Calculated properties

Crystal  System  Theory  Remark  Result
bare a-InGaZnO₄ surface  O atom (bonded to C and Si; O-C 1.41 Å, O-Si 1.69 Å) of intact adsorbed Si(OEt)4, coverage 0.86 × 10¹⁴ cm⁻²  r²SCAN ΔSCF on r²SCAN+rVV10 geometries  not checked against measurements; one small patch, and a learned potential made the glass; at best metastable, as a reacted form is lower  binding-energy shift ΔE_b of the O 1s photoelectron line from that of O bound to C and Si in gaseous tetraethyl orthosilicate (TEOS) -0.47 eV; initial-state part of the O 1s shift (relative to O bonded to C and Si in gaseous Si(OEt)4) 0.52 eV; final-state (screening) part of the O 1s shift (relative to O bonded to C and Si in gaseous Si(OEt)4) -0.99 eV
non-crystalline In–Ga–Zn oxide with [In]:[Ga]:[Zn] = 1:1:4  O atom (neighbours Zn at 1.94 Å (which has 4 O), Zn at 2.07 Å (4 O), Zn at 2.10 Å (4 O), In at 2.18 Å (4 O); 1.91 Å from the defect) at an O vacancy holding one H (charge -1; as H on metal; the missing O was bonded to 4 Zn; nearest metals Zn at 1.9 Å, Zn at 2.1 Å, Zn at 2.1 Å, Zn at 2.8 Å and Zn at 3.0 Å)  LAK ΔSCF on r²SCAN geometries  not checked against measurements; a learned potential made the glass; it may ionize in a larger cell; metals trap two of the electrons, and in HSE06 such forms are almost never as stable as charge +1; without the cell's charged background, about 0.2 eV higher per unit of positive charge  O 1s core-level shift (CLS) from the mean O binding energy in the pristine film -0.96 eV
amorphous SiO₂ with 4.1 OH groups/nm²  O atom (in a molecule with no bond to the surface; bonded to C and Si; one of 2 alike) of intact adsorbed (3-aminopropyl)triethoxysilane, coverage 0.69 × 10¹⁴ cm⁻²  PBEsol ΔSCF on r²SCAN+rVV10 geometries  not checked against measurements; one small patch, and a learned potential made the glass; the surface is metastable, as it has a lower form  core-level O 1s binding-energy shift (relative to O bonded to C and Si in gaseous APTES) 0.42 eV
a-SiO₂-coated a-InGaZnO₄ (model structure 2)  O atom (bonded to 1 Ga at 1.89 Å, 1 Zn at 2.19 Å and 2 In at 2.22 to 2.25 Å; 6.9 Å into the amorphous InGaZnO4 from the interface) in a stack  r²SCAN ΔSCF on HSE06 geometries  atoms' shifts narrowly missed their lab check; one small model of the interface  core-level shift (CLS) of O 1s from its mean binding energy at interior sites of the amorphous InGaZnO₄ -0.15 eV
hydroxylated monoclinic HfO2(-111), with 2.3 terminal OH and 2.3 bridging OH per nm²  O atom (in C2F3O2; bonded to C, and to Hf of the surface; one of 2 alike) of the adsorbed product of the step OH* + CF3COOH → O2CCF3* + H2O, coverage 0.76 per nm²  PBEsol ΔSCF on r²SCAN+rVV10 geometries  not checked against measurements; the product may have lower forms  O 1s XPS chemical shift referenced to the O atom bonded to C in the free CF₃COOH molecule -1.87 eV
a-Al₂O₃-coated a-InGa₃Zn₂O₈  O atom (bonded to 1 H at 0.99 Å, 1 Ga at 1.96 Å, 1 Zn at 2.24 Å and 1 In at 2.47 Å; bonded to the added H; 4.0 Å into the amorphous InGa3Zn2O8 from the interface) at W on Ga's site with added H (charge +4; 2.8 Å into the amorphous InGa3Zn2O8 from the interface) in a stack  HSE06 ΔSCF  atoms' shifts narrowly missed their lab check; one small model of the interface; includes a wider rearrangement of the stack; a lower structure may be missing  E_B − ⟨E_B⟩ for O 1s (average taken inside the amorphous InGa₃Zn₂O₈ without the defect) 1.82 eV
a-Al₂O₃-coated a-InGaZnO₄  O atom (bonded to 1 H at 0.98 Å, 1 Al at 1.94 Å and 1 Ga at 1.94 Å; bonded to the added H; 0.9 Å into the amorphous InGaZnO4 from the interface) at a Ga vacancy with added 2 H (charge -1; 2.0 Å into the amorphous InGaZnO4 from the interface) in a stack  PBEsol ΔSCF on HSE06 geometries  atoms' shifts narrowly missed their lab check; one small model of the interface; includes a wider rearrangement of the stack; a lower structure may be missing  E_B − ⟨E_B⟩ for O 1s (average taken inside the amorphous InGaZnO₄ without the defect) 0.64 eV; O 1s ΔBE (initial-state part, ref. mean BE inside a-InGaZnO₄ without the defect) -0.50 eV; total minus initial-state O 1s BE shift, both measured from the mean line inside the amorphous InGaZnO₄ with the defect absent 1.14 eV